First-principles data

BLYP gives monoclinic CsI₂In (space group #15) (remark: doubtful: it includes the strain energy of another functional's geometry) a ΔHf of -1.2 eV per atom.

PBEsol predicts that trigonal ClMgPSr (space group #156) has a ΔHf of -1.5 eV per atom.